First-principles data

| crystal | case | method | remark | result |
|---|---|---|---|---|
| a-In–Ga–Zn–O with cation ratio In:Ga:Zn = 1:3:2 | H atom (neighbours Zn at 1.64 Å (which has 3 O), Ga at 1.80 Å (4 O); nearest O at 2.51 and 2.56 Å) at an O vacancy holding one H (charge 0; as H on metal; the missing O was bonded to 1 In, 1 Ga and 2 Zn; nearest metals Ga at 1.6 Å, Zn at 1.9 Å, In at 2.6 Å, Zn at 2.6 Å and Zn at 3.6 Å) | LAK on r2SCAN geometries | a learned potential made the glass; it may ionize in a larger cell; this form is never the stable one in HSE06 | site-projected s spin magnetisation (PAW sphere) 0.002 electrons |
| a-In–Ga–Zn–O with cation ratio In:Ga:Zn = 3:2:1 | O atom (neighbours Ga at 1.82 Å (which has 3 O), In at 2.14 Å (6 O), In at 2.17 Å (6 O); 2.98 Å from the defect) at an O vacancy (charge +1; the missing O was bonded to 1 In and 2 Ga; nearest metals Ga at 1.8 Å, Ga at 2.1 Å, In at 2.6 Å, Ga at 3.3 Å and Zn at 3.6 Å) | HSE06 on r2SCAN geometries | a learned potential made the glass; it may ionize in a larger cell; this form is never the stable one in HSE06 | site-projected s spin magnetisation (PAW sphere) 0.005 electrons; spin-up minus spin-down p occupancy of the atom's PAW sphere 0.035 electrons |
| amorphous In-Ga-Zn oxide (In:Ga:Zn = 1:1:2) | In atom (neighbours O at 2.07, 2.14, 2.18, 2.22, 2.31 and 2.32 Å; nearest metal Zn at 2.99 Å; 4.77 Å from the defect) at an O vacancy holding one H (charge 0; as H on metal; the missing O was bonded to 2 In and 2 Zn; nearest metals In at 1.9 Å, Zn at 2.0 Å, Zn at 2.2 Å, In at 2.7 Å and Zn at 3.5 Å) | HSE06 on r2SCAN geometries | a learned potential made the glass; this form is never the stable one in HSE06 | site-projected s spin magnetisation (PAW sphere) 0.002 electrons; spin-up minus spin-down p occupancy of the atom's PAW sphere 0.000 electrons; on-site d spin population (PAW sphere) 0.000 electrons |
| amorphous In-Ga-Zn oxide (In:Ga:Zn = 1:4:1) | O atom (neighbours Ga at 1.87 Å (which has 4 O), Ga at 1.91 Å (4 O), Ga at 1.95 Å (4 O); 2.6 Å from the defect) at an O vacancy (charge +1; the missing O was bonded to 3 Ga; nearest metals Ga at 1.7 Å, Ga at 2.0 Å, Ga at 2.1 Å, Ga at 2.8 Å and Ga at 3.4 Å) | LAK on r2SCAN geometries | a learned potential made the glass; this form is never the stable one in HSE06 | site-projected s spin magnetisation (PAW sphere) 0.005 electrons; spin-up minus spin-down p occupancy of the atom's PAW sphere 0.041 electrons |
| amorphous Ga-Zn oxide (Ga:Zn = 5:1) | Ga atom (neighbours O at 1.78, 1.85, 1.86 and 1.88 Å; nearest metal Ga at 3.05 Å; 2.3 Å from the defect) at an O vacancy holding two H (charge +1; as unbonded H and H on metal; the missing O was bonded to 3 Ga; nearest metals Ga at 1.7 Å, Ga at 2.1 Å, Ga at 2.5 Å, Ga at 3.0 Å and Ga at 3.4 Å) | HSE06 on r2SCAN geometries | a learned potential made the glass; this form is never the stable one in HSE06 | site-projected s spin magnetisation (PAW sphere) -0.006 electrons; spin-up minus spin-down p occupancy of the atom's PAW sphere -0.005 electrons; on-site d spin population (PAW sphere) 0.006 electrons |
| a-InZnO (In:Zn = 1:1) | In atom (neighbours O at 2.07, 2.16, 2.20, 2.24, 2.24 and 2.49 Å; nearest metal Zn at 2.89 Å; 3.56 Å from the defect) at interstitial H (charge 0; as H on metal; nearest metals Zn at 1.8 Å, Zn at 1.8 Å, In at 3.6 Å, In at 3.6 Å and Zn at 3.6 Å) | LAK on r2SCAN geometries | a learned potential made the glass; this form is never the stable one in HSE06 | site-projected s spin magnetisation (PAW sphere) -0.001 electrons; spin-up minus spin-down p occupancy of the atom's PAW sphere -0.001 electrons; on-site d spin population (PAW sphere) 0.000 electrons |
| low-density a-InGaZnO4 (ρ = 5.53 g/cm³) | In atom (neighbours O at 2.08, 2.13, 2.14, 2.41 and 2.58 Å; nearest metal Ga at 3.10 Å; 1.93 Å from the defect) with the most spin in its sphere at an O vacancy holding one H (charge 0; as H on metal; the missing O was bonded to 3 In and 1 Ga; nearest metals In at 1.9 Å, Zn at 2.1 Å, In at 2.3 Å, Ga at 3.0 Å and Ga at 3.5 Å) | LAK on r2SCAN geometries | a learned potential made the glass; this form is never the stable one in HSE06 | site-projected s spin magnetisation (PAW sphere) 0.131 electrons; spin-up minus spin-down p occupancy of the atom's PAW sphere 0.069 electrons; on-site d spin population (PAW sphere) 0.000 electrons |
| a-In–Ga–Zn–O with cation ratio In:Ga:Zn = 3:1:1 | Zn atom (neighbours O at 1.98, 1.98 and 2.00 Å; H at 1.82 Å; nearest metal In at 3.11 Å; 1.82 Å from the defect) at an O vacancy holding two H (charge +1; as two H on metals; the missing O was bonded to 1 In and 3 Zn; nearest metals Zn at 2.0 Å, Zn at 2.1 Å, In at 2.2 Å, Zn at 2.8 Å and Zn at 3.3 Å) | HSE06 on r2SCAN geometries | a learned potential made the glass; the structure isn't a minimum in HSE06; this form is never the stable one in HSE06 | site-projected s spin magnetisation (PAW sphere) -0.003 electrons; spin-up minus spin-down p occupancy of the atom's PAW sphere 0.020 electrons; on-site d spin population (PAW sphere) 0.030 electrons |
| a-In–Ga–Zn–O with cation ratio In:Ga:Zn = 2:1:1 | In atom (neighbours O at 2.11, 2.13, 2.15, 2.20 and 2.34 Å; nearest metal Ga at 2.96 Å; 2.34 Å from the defect) at an O vacancy (charge +1; the missing O was bonded to 4 In; nearest metals In at 1.9 Å, In at 2.3 Å, In at 2.5 Å, In at 2.7 Å and In at 3.6 Å) | LAK on r2SCAN geometries | a learned potential made the glass; this form is never the stable one in HSE06 | site-projected s spin magnetisation (PAW sphere) 0.008 electrons; spin-up minus spin-down p occupancy of the atom's PAW sphere 0.013 electrons; on-site d spin population (PAW sphere) 0.006 electrons |
| amorphous In-Ga-Zn oxide (In:Ga:Zn = 5:1:6) | In atom (neighbours O at 2.05, 2.06, 2.08 and 2.11 Å; nearest metal Zn at 3.23 Å; 2.56 Å from the defect) at an O vacancy holding two H (charge +1; as two H on metals; the missing O was bonded to 2 In and 1 Ga; nearest metals Ga at 1.7 Å, In at 2.1 Å, Zn at 3.1 Å, In at 3.3 Å and Zn at 3.3 Å) | r2SCAN meta-GGA | a learned potential made the glass; the structure isn't a minimum in HSE06; this form is never the stable one in HSE06 | site-projected s spin magnetisation (PAW sphere) -0.002 electrons; spin-up minus spin-down p occupancy of the atom's PAW sphere -0.002 electrons; on-site d spin population (PAW sphere) 0.001 electrons |
| glassy Ga2O3 | Ga atom (neighbours O at 1.87, 1.87 and 1.87 Å; H at 1.64 Å; nearest metal Ga at 3.09 Å; 1.64 Å from the defect) at an O vacancy holding one H (charge 0; as H on metal; the missing O was bonded to 3 Ga; nearest metals Ga at 1.8 Å, Ga at 2.2 Å, Ga at 2.2 Å, Ga at 3.0 Å and Ga at 3.2 Å) | LAK on r2SCAN geometries | a learned potential made the glass; this form is never the stable one in HSE06 | site-projected s spin magnetisation (PAW sphere) 0.066 electrons; spin-up minus spin-down p occupancy of the atom's PAW sphere 0.054 electrons; on-site d spin population (PAW sphere) 0.003 electrons |
| a-In–Ga–Zn–O with cation ratio In:Ga:Zn = 4:2:3 | In atom (neighbours O at 2.13, 2.15, 2.16, 2.18, 2.37 and 2.39 Å; nearest metal Zn at 3.19 Å; 4.53 Å from the defect) at interstitial H (charge 0; as H on metal; nearest metals Zn at 1.8 Å, In at 2.0 Å, Zn at 3.1 Å, In at 3.1 Å and Zn at 3.1 Å) | r2SCAN meta-GGA | a learned potential made the glass; the structure isn't a minimum in HSE06; this form is never the stable one in HSE06 | site-projected s spin magnetisation (PAW sphere) -0.003 electrons; spin-up minus spin-down p occupancy of the atom's PAW sphere -0.001 electrons; on-site d spin population (PAW sphere) 0.002 electrons |
| amorphous Ga-Zn oxide (Ga:Zn = 1:1) | Zn atom (neighbours O at 1.95, 1.95 and 2.05 Å; nearest metal Ga at 2.64 Å; 4.6 Å from the defect) at an O vacancy holding one H (charge 0; as H on metal; the missing O was bonded to 2 Ga and 2 Zn; nearest metals Zn at 1.9 Å, Zn at 2.0 Å, Ga at 2.4 Å, Ga at 2.4 Å and Zn at 3.1 Å) | HSE06 on r2SCAN geometries | a learned potential made the glass; this form is never the stable one in HSE06 | site-projected s spin magnetisation (PAW sphere) 0.046 electrons; spin-up minus spin-down p occupancy of the atom's PAW sphere 0.045 electrons; on-site d spin population (PAW sphere) 0.010 electrons |
| a-GaZnO (Ga:Zn = 2:1) | Ga atom (neighbours O at 1.85, 1.89, 1.92 and 2.24 Å; H at 1.65 Å; nearest metal Ga at 2.88 Å; 1.65 Å from the defect) at an O vacancy holding one H (charge 0; as H on metal; the missing O was bonded to 3 Ga; nearest metals Ga at 1.7 Å, Ga at 1.7 Å, Ga at 2.0 Å, Ga at 3.3 Å and Zn at 3.4 Å) | r2SCAN meta-GGA | a learned potential made the glass; this form is never the stable one in HSE06 | site-projected s spin magnetisation (PAW sphere) 0.023 electrons; spin-up minus spin-down p occupancy of the atom's PAW sphere 0.026 electrons; on-site d spin population (PAW sphere) 0.006 electrons |
| a-InZnO (In:Zn = 2:1) | In atom (neighbours O at 2.07, 2.13, 2.21 and 2.22 Å; nearest metal Zn at 3.24 Å; 2.04 Å from the defect) with the most spin in its sphere at an O vacancy (charge +1; the missing O was bonded to 4 In; nearest metals In at 2.0 Å, In at 2.3 Å, In at 2.4 Å, In at 2.8 Å and Zn at 3.7 Å) | LAK on r2SCAN geometries | a learned potential made the glass; the structure isn't a minimum in HSE06; it may ionize in a larger cell; this form is never the stable one in HSE06 | site-projected s spin magnetisation (PAW sphere) 0.138 electrons; spin-up minus spin-down p occupancy of the atom's PAW sphere 0.103 electrons; on-site d spin population (PAW sphere) -0.003 electrons |
| a-In–Ga–Zn–O with cation ratio In:Ga:Zn = 1:3:6 | In atom (neighbours O at 2.06, 2.08, 2.08, 2.18 and 2.22 Å; nearest metal Zn at 2.94 Å; 6.5 Å from the defect) at an O vacancy holding one H (charge 0; as H on metal; the missing O was bonded to 1 In and 2 Zn; nearest metals Zn at 1.8 Å, In at 2.2 Å, Zn at 2.5 Å, Zn at 2.8 Å and Zn at 3.0 Å) | LAK on r2SCAN geometries | a learned potential made the glass; it may ionize in a larger cell; this form is never the stable one in HSE06 | site-projected s spin magnetisation (PAW sphere) 0.003 electrons; spin-up minus spin-down p occupancy of the atom's PAW sphere 0.000 electrons; on-site d spin population (PAW sphere) 0.000 electrons |
| a-InGaO (In:Ga = 1:1) | In atom (neighbours O at 2.04, 2.12, 2.16, 2.21 and 2.23 Å; nearest metal Ga at 2.97 Å; 4.86 Å from the defect) at an O vacancy (charge +1; the missing O was bonded to 2 In and 1 Ga; nearest metals Ga at 1.7 Å, In at 1.9 Å, In at 2.7 Å, Ga at 3.1 Å and Ga at 3.2 Å) | HSE06 on r2SCAN geometries | a learned potential made the glass; this form is never the stable one in HSE06 | site-projected s spin magnetisation (PAW sphere) 0.002 electrons; spin-up minus spin-down p occupancy of the atom's PAW sphere 0.002 electrons; on-site d spin population (PAW sphere) 0.001 electrons |
| amorphous In-Ga-Zn oxide (In:Ga:Zn = 5:1:3) | In atom (neighbours O at 2.03, 2.05, 2.14, 2.16 and 2.46 Å; nearest metal Zn at 2.90 Å; 4.42 Å from the defect) at an O vacancy (charge +1; the missing O was bonded to 2 In, 1 Ga and 1 Zn; nearest metals Ga at 1.8 Å, Zn at 2.0 Å, In at 2.5 Å, In at 3.0 Å and Ga at 3.5 Å) | HSE06 on r2SCAN geometries | a learned potential made the glass; this form is never the stable one in HSE06 | site-projected s spin magnetisation (PAW sphere) -0.001 electrons; spin-up minus spin-down p occupancy of the atom's PAW sphere -0.001 electrons; on-site d spin population (PAW sphere) 0.000 electrons |
| a-InZnO (In:Zn = 5:1) | In atom (neighbours O at 2.05, 2.14, 2.20, 2.26 and 2.32 Å; nearest metal In at 3.29 Å; 3.48 Å from the defect) at an O vacancy (charge +1; the missing O was bonded to 3 In; nearest metals In at 2.3 Å, In at 2.4 Å, In at 2.8 Å, In at 3.0 Å and In at 3.2 Å) | r2SCAN meta-GGA | a learned potential made the glass; it may ionize in a larger cell; this form is never the stable one in HSE06 | site-projected s spin magnetisation (PAW sphere) 0.005 electrons; spin-up minus spin-down p occupancy of the atom's PAW sphere 0.000 electrons; on-site d spin population (PAW sphere) 0.000 electrons |
| a-InGaO (In:Ga = 1:5) | Ga atom (neighbours O at 1.80, 1.82, 1.85 and 1.90 Å; nearest metal Ga at 3.00 Å; 3.07 Å from the defect) at interstitial H (charge 0; as unbonded H; nearest metals Ga at 2.2 Å, Ga at 2.9 Å, Ga at 3.0 Å, Ga at 3.1 Å and Ga at 3.1 Å) | HSE06 on r2SCAN geometries | a learned potential made the glass; this form is never the stable one in HSE06 | site-projected s spin magnetisation (PAW sphere) -0.001 electrons; spin-up minus spin-down p occupancy of the atom's PAW sphere -0.001 electrons; on-site d spin population (PAW sphere) 0.000 electrons |
| amorphous In2O3 | In atom (neighbours O at 2.11, 2.13, 2.14, 2.14 and 2.25 Å; nearest metal In at 3.18 Å; 2.17 Å from the defect) at an O vacancy (charge +1; the missing O was bonded to 4 In; nearest metals In at 1.9 Å, In at 2.2 Å, In at 2.2 Å, In at 2.7 Å and In at 4.0 Å) | r2SCAN meta-GGA | a learned potential made the glass; it may ionize in a larger cell; this form is never the stable one in HSE06 | site-projected s spin magnetisation (PAW sphere) 0.006 electrons; spin-up minus spin-down p occupancy of the atom's PAW sphere 0.005 electrons; on-site d spin population (PAW sphere) 0.003 electrons |
| a-In–Ga–Zn–O with cation ratio In:Ga:Zn = 2:1:3 | In atom (neighbours O at 2.17, 2.18, 2.20, 2.20, 2.20 and 2.26 Å; nearest metal Zn at 3.16 Å; 5.67 Å from the defect) at an O vacancy holding one H (charge 0; as H on metal; the missing O was bonded to 2 In and 1 Zn; nearest metals Zn at 1.8 Å, In at 2.1 Å, In at 2.3 Å, In at 3.4 Å and Zn at 3.4 Å) | LAK on r2SCAN geometries | a learned potential made the glass; it may ionize in a larger cell; this form is never the stable one in HSE06 | site-projected s spin magnetisation (PAW sphere) 0.003 electrons; spin-up minus spin-down p occupancy of the atom's PAW sphere 0.002 electrons; on-site d spin population (PAW sphere) 0.001 electrons |
| amorphous In-Ga-Zn oxide (In:Ga:Zn = 3:1:2) | Zn atom (neighbours O at 1.95, 1.96, 1.98 and 2.14 Å; H at 1.73 Å; nearest metal Ga at 2.88 Å; 1.73 Å from the defect) at interstitial H (charge 0; as H on metal; nearest metals Zn at 1.7 Å, In at 2.6 Å, In at 2.7 Å, Zn at 3.0 Å and Ga at 3.0 Å) | HSE06 on r2SCAN geometries | a learned potential made the glass; the structure isn't a minimum in HSE06; this form is never the stable one in HSE06 | site-projected s spin magnetisation (PAW sphere) -0.006 electrons; spin-up minus spin-down p occupancy of the atom's PAW sphere 0.022 electrons; on-site d spin population (PAW sphere) 0.065 electrons |
| a-In–Ga–Zn–O with cation ratio In:Ga:Zn = 2:1:2 | Ga atom (neighbours O at 1.81, 1.81 and 1.89 Å; nearest metal Zn at 3.01 Å; 1.77 Å from the defect) with the most spin in its sphere at an O vacancy (charge +1; the missing O was bonded to 1 In, 1 Ga and 1 Zn; nearest metals Ga at 1.8 Å, Zn at 1.9 Å, In at 2.4 Å, Zn at 3.3 Å and Zn at 3.4 Å) | HSE06 on r2SCAN geometries | a learned potential made the glass; this form is never the stable one in HSE06 | site-projected s spin magnetisation (PAW sphere) 0.041 electrons; spin-up minus spin-down p occupancy of the atom's PAW sphere 0.070 electrons; on-site d spin population (PAW sphere) 0.016 electrons |